Simulation summary

Task: estimate the LDA (VWN) result for a neutral Au vacancy (site 2 of 5) in Mg2Au9 (P-1) (33-atom cell).
Answer: density of states within about 0.4 eV of the Fermi level 0.281 states/eV per atom

Task: estimate the HSE06 result for a (112̄0) slab of AuCrTe₂ (R3̄m) (7.9 Å film) (remark: doubtful).
Answer: computed band gap 0.27 eV

Task: estimate the PBEsol result for a neutral missing Hg atom (VHg) in KNaHg₂Br₆ (R3̄) (40-atom cell, from the pure elements).
Answer: formation energy 3.07 eV

Task: estimate the r2SCAN result for a S atom occupying a F lattice site (SF) (site 1 of 2) in Cd₄OF₆ (P4₂/nmc) (1 in 24).
Answer: substitution energy 5.45 eV

Task: estimate the PBEsol result for the neutral Ca self-interstitial (Caᵢ) in CaSnN₂ (I4̄2d) (32-atom cell, from the pure elements).
Answer: formation energy 2.07 eV

Q: What does HSE06 give for W9Mo2Si16 (C2) (middle pair)?
A: The computed gap between filled and empty levels is 0.000 eV.

Q: What does PBEsol give for Sn substituting for In (next to 4 Sb) in In3NSb2 (I-4m2) (1 in 15)?
A: The substitution energy is 0.12 eV.

Task: estimate the vdW-DF2 result for Y₂MnS₄ (Cmc2₁) (remark: not the ground state).
Answer: largest spin moment on one atom 4.274 μB

Q: What does r2SCAN give for a neutral Ru-on-Ta antisite (site 4 of 4) in Ta15Ru (Pm-3m) (32-atom cell, Ru-rich)?
A: The formation energy is -1.04 eV.

Task: estimate the MS0 result for a Pd atom occupying a Ni lattice site (PdNi) (3-fold site) in Ti₄NbNi₃Ge₄ (Pm) (1 in 6).
Answer: density of states within about 0.4 eV of the Fermi level 0.658 states/eV per atom

Task: estimate the r2SCAN result for a neutral missing Ba atom (VBa) in Ba₂Pd₆AlB (C2/m) (30-atom cell).
Answer: density of states within about 0.4 eV of the Fermi level 0.346 states/eV per atom

Task: estimate the r2SCAN result for a neutral missing Cu atom (VCu) (12-fold site) in MgCu₅ (P6/mmm) (36-atom cell).
Answer: density of states within about 0.4 eV of the Fermi level 0.326 states/eV per atom